DFT results

G0W0 from r2SCAN predicts that SiC (#220) has a calculated spin-orbit-corrected G0W0 minimum direct gap of 1.53 eV and a calculated energy difference between the lowest direct and fundamental quasiparticle gaps (G₀W₀ including spin–orbit coupling) of 0.00 eV. r2SCAN, against HSE06's band edges predicts that N on O's site in LiPtRhO4 (P21/m) has a dopant acceptor level above the VBM of 0.57 eV and a deepest defect transition level, from the nearer of the VBM and CBM of 0.57 eV. r²SCAN gives TiTa2Bi (#129) a bulk modulus of 57 GPa. r2SCAN+U predicts that La4Zn3O9 (#62) has a theoretical density of 6.68 g/cm³ and an energy above the lowest-energy combination of other phases of 55 meV/atom. r²SCAN predicts that Tc7CN2 (P-6m2) has a calculated band-gap energy of 0.00 eV. r²SCAN predicts that NbMn (#221) has a total magnetic moment per atom of 0.00 μB per atom. r2SCAN+rVV10 predicts that Cs2Mn4Se5 (#87) has a shear modulus of 14 GPa and a Young's modulus of 35 GPa. r2SCAN+rVV10 predicts that CuSbS3 (R-3) has a shear modulus of 23 GPa and a Young's modulus of 58 GPa.